DFT results

Crystal; Symmetry; Case; Functional; Remark; Result
4H-SiC; -; Mg incorporated on the Si sublattice neighboring P incorporated on the C sublattice (MgSi–PC), on the quasi-cubic site of C and the quasi-cubic site of Si, net spin 3 μB at charge +2 and 2 μB at charge +1; HISS; "the spin is unsure; such values missed their lab check"; "E_em^vert (e⁻ capture, initial q = +2) 2.89 eV; vertical optical ionization energy, hole to the valence band, initial charge state +2 0.79 eV"
ferroelectric orthorhombic HfO2; -; C incorporated on the O sublattice (CO), on the O site with 4 Hf neighbours at a mean 2.18 Å, net spin 0 μB at charge +4 and 1 μB at charge +3, in a metastable form at charge +3; HISS; "it has rearranged away from the named sites; such values missed their lab check"; "E_em^vert (e⁻ capture, initial q = +4) 0.52 eV; vertical photoionisation energy for electron release from charge state +3 3.41 eV; vertical emission energy for recombination of a valence band hole with the defect in charge state +3 3.56 eV; vertical optical ionization energy, hole to the valence band, initial charge state +4 6.45 eV"
w-AlN; -; Pd incorporated on the Al sublattice (PdAl), net spin 2 μB at charge +1 and 3 μB at charge 0; DD-r²SCAN; such values missed their lab check; "E_em^vert (e⁻ capture, initial q = +1) 4.47 eV; vertical photoionisation energy for electron release from charge state 0 5.82 eV; vertical emission energy for recombination of a valence band hole with the defect in charge state 0 0.83 eV; vertical optical ionization energy, hole to the valence band, initial charge state +1 2.18 eV"
hexagonal La2O3; -; C incorporated on the O sublattice (CO), net spin 0 μB at charge +4 and 1 μB at charge +3, in a metastable form at charge +4; r²SCAN; "one charge is never the lowest (negative U); such energies were too low in their lab check"; "E_em^vert (e⁻ capture, initial q = +4) 1.13 eV; vertical photoionisation energy for electron release from charge state +3 3.52 eV"
rutile GeO2; -; vanadium incorporated on the Ge sublattice, net spin 1 μB at charge 0 and 2 μB at charge -1; HSE06; such energies were too low in their lab check; "E_em^vert (e⁻ capture, initial q = 0) 0.20 eV; vertical photoionisation energy for electron release from charge state -1 1.98 eV; vertical emission energy for recombination of a valence band hole with the defect in charge state -1 1.79 eV; vertical optical ionization energy, hole to the valence band, initial charge state 0 3.57 eV"
HfZrO4; Pc; La on Hf's site, net spin 3 μB at charge +2 and 2 μB at charge +1; r²SCAN; "the same atoms are lower as another defect; the spin is unsure; one charge would lose its carrier to a band; such energies were too low in their lab check"; E_em^vert (e⁻ capture, initial q = +2) 3.91 eV
α-quartz SiO2; P3221; P on Si's site next to Sn on Si's site, net spin 1 μB at charge 0 and 0 μB at charge -1, in a metastable form at charge 0; HISS; such values missed their lab check; "E_em^vert (e⁻ capture, initial q = 0) 1.17 eV; vertical photoionisation energy for electron release from charge state -1 4.89 eV; vertical emission energy for recombination of a valence band hole with the defect in charge state -1 4.09 eV; vertical optical ionization energy, hole to the valence band, initial charge state 0 7.80 eV"
beta-Si3N4; P63/m; Tc incorporated on the Si sublattice (TcSi), net spin 1 μB at charge -2 and 0 μB at charge -3, in a metastable form at charge -2; r²SCAN; "one charge is never the lowest (negative U); such energies were too low in their lab check"; "E_em^vert (e⁻ capture, initial q = -2) 1.34 eV; vertical photoionisation energy for electron release from charge state -3 2.85 eV; vertical emission energy for recombination of a valence band hole with the defect in charge state -3 2.14 eV; vertical optical ionization energy, hole to the valence band, initial charge state -2 3.65 eV"
diamond cubic Si; Fd-3m; Bi on Si's site next to interstitial Si, net spin 1 μB at charge +2 and 0 μB at charge +1, in a metastable form at charge +2; DD-r²SCAN; "one charge is never the lowest (negative U); the pair isn't bound at some charges; such values missed their lab check"; "E_em^vert (e⁻ capture, initial q = +2) 0.54 eV; vertical optical ionization energy, hole to the valence band, initial charge state +2 0.60 eV"
zinc-blende GaP; F-43m; Ni on Ga's site, net spin 2 μB at charge -1 and 1 μB at charge -2; HSE06; such energies were too low in their lab check; "E_em^vert (e⁻ capture, initial q = -1) 0.46 eV; vertical photoionisation energy for electron release from charge state -2 0.80 eV; vertical emission energy for recombination of a valence band hole with the defect in charge state -2 1.46 eV; vertical optical ionization energy, hole to the valence band, initial charge state -1 1.79 eV"
indium gallium zinc oxide InGaZnO4; P2/m; Al incorporated on the Zn sublattice neighboring a missing In atom (AlZn–VIn), with its cations ordered, on the In site with 6 O neighbours at a mean 2.19 Å, net spin 1 μB at charge +1 and 2 μB at charge 0, in a metastable form at charge +1; HISS; "the same atoms are lower as another defect; may be a broken-symmetry spin state; one charge is never the lowest (negative U); the spin is unsure; such values missed their lab check"; "E_em^vert (e⁻ capture, initial q = +1) 1.37 eV; vertical optical ionization energy, hole to the valence band, initial charge state +1 2.68 eV"
rock salt MgO; -; Pb incorporated on the Mg sublattice (PbMg), net spin 1 μB at charge +1 and 0 μB at charge 0; DD-r²SCAN; such values missed their lab check; "E_em^vert (e⁻ capture, initial q = +1) 3.08 eV; vertical photoionisation energy for electron release from charge state 0 5.65 eV; vertical emission energy for recombination of a valence band hole with the defect in charge state 0 2.97 eV; vertical optical ionization energy, hole to the valence band, initial charge state +1 5.55 eV"
monoclinic ZrO2; P21/c; Ta on Zr's site, net spin 0 μB at charge +1 and 1 μB at charge 0; HSE06; "the host also self-traps holes; such energies were too low in their lab check"; vertical emission energy for recombination of a valence band hole with the defect in charge state 0 3.77 eV
rhombohedral LaAlO3; -; missing La atom (VLa), net spin 5 μB at charge +2 and 4 μB at charge +1; DD-r²SCAN; such values missed their lab check; "E_em^vert (e⁻ capture, initial q = +2) 4.38 eV; vertical optical ionization energy, hole to the valence band, initial charge state +2 1.86 eV"
bixbyite In2O3; Ia-3; Ag incorporated on the In sublattice (AgIn), on the In site with 6 O neighbours at a mean 2.18 Å, net spin 0 μB at charge +2 and 1 μB at charge +1; DD-r²SCAN; "a lower electronic state was found; such values missed their lab check"; E_em^vert (e⁻ capture, initial q = +2) 1.68 eV
β-Ga2O3; C2/m; Zr incorporated on the Ga sublattice neighboring a missing Ga atom (ZrGa–VGa), on the Ga site with 4 O neighbours at a mean 1.84 Å and the Ga site with 4 O neighbours at a mean 1.84 Å, net spin 1 μB at charge -1 and 0 μB at charge -2, in a metastable form at charge -1; HSE06; "it has rearranged away from the named sites; one charge is never the lowest (negative U); the host also self-traps holes; such energies were too low in their lab check"; "vertical emission energy for recombination of a valence band hole with the defect in charge state -2 0.40 eV; vertical optical ionization energy, hole to the valence band, initial charge state -1 2.84 eV"
wurtzite GaN; P63mc; Mg incorporated on the Ga sublattice neighboring a missing Ga atom (MgGa–VGa), net spin 0 μB at charge 0 and 1 μB at charge -1, in a metastable form at charge -1; DD-r²SCAN; "a lower electronic state was found; such values missed their lab check"; "E_em^vert (e⁻ capture, initial q = 0) 0.62 eV; vertical photoionisation energy for electron release from charge state -1 2.73 eV; vertical emission energy for recombination of a valence band hole with the defect in charge state -1 0.96 eV; vertical optical ionization energy, hole to the valence band, initial charge state 0 3.07 eV"
alpha-Al2O3; R-3c; C on O's site next to a vacancy of O, net spin 1 μB at charge -1 and 0 μB at charge -2, in a metastable form at charge -1; HISS; such values missed their lab check; "E_em^vert (e⁻ capture, initial q = -1) 2.38 eV; vertical photoionisation energy for electron release from charge state -2 5.29 eV; vertical emission energy for recombination of a valence band hole with the defect in charge state -2 4.16 eV; vertical optical ionization energy, hole to the valence band, initial charge state -1 7.06 eV"
h-BN; P63/mmc; missing N atom (VN), net spin 0 μB at charge +1 and 1 μB at charge 0; HSE06; such energies were too low in their lab check; "E_em^vert (e⁻ capture, initial q = +1) 1.63 eV; vertical photoionisation energy for electron release from charge state 0 3.08 eV; vertical emission energy for recombination of a valence band hole with the defect in charge state 0 2.47 eV; vertical optical ionization energy, hole to the valence band, initial charge state +1 3.91 eV"
ZrSiO4; I41/amd; vacancy of Zr, net spin 1 μB at charge -1 and 0 μB at charge -2; DD-r²SCAN; "one charge is never the lowest (negative U); such values missed their lab check"; "E_em^vert (e⁻ capture, initial q = -1) 3.80 eV; vertical photoionisation energy for electron release from charge state -2 6.88 eV; vertical emission energy for recombination of a valence band hole with the defect in charge state -2 0.80 eV; vertical optical ionization energy, hole to the valence band, initial charge state -1 3.88 eV"
rutile (TiO2); -; Cu incorporated on the Ti sublattice (CuTi), net spin 4 μB at charge +1 and 3 μB at charge 0; DD-r²SCAN; "the same atoms are lower as another defect; depends on the cell's size; such values missed their lab check"; E_em^vert (e⁻ capture, initial q = +1) 1.81 eV
wurtzite ZnO; P63mc; interstitial O (O_i), net spin 1 μB at charge +1 and 0 μB at charge 0; r²SCAN; "one charge would lose its carrier to a band; such energies were too low in their lab check"; "E_em^vert (e⁻ capture, initial q = +1) 0.61 eV; vertical optical ionization energy, hole to the valence band, initial charge state +1 0.65 eV"
C; Fd-3m; S on C's site, net spin 1 μB at charge +1 and 0 μB at charge 0; HSE06; such energies were too low in their lab check; "E_em^vert (e⁻ capture, initial q = +1) 0.98 eV; vertical photoionisation energy for electron release from charge state 0 2.10 eV; vertical emission energy for recombination of a valence band hole with the defect in charge state 0 3.20 eV; vertical optical ionization energy, hole to the valence band, initial charge state +1 4.32 eV"
2H-WS2; -; Ti incorporated on the W sublattice (TiW), net spin 0 μB at charge 0 and 1 μB at charge -1; HISS; such values missed their lab check; "E_em^vert (e⁻ capture, initial q = 0) 1.53 eV; vertical photoionisation energy for electron release from charge state -1 1.55 eV; vertical emission energy for recombination of a valence band hole with the defect in charge state -1 0.10 eV; vertical optical ionization energy, hole to the valence band, initial charge state 0 0.12 eV"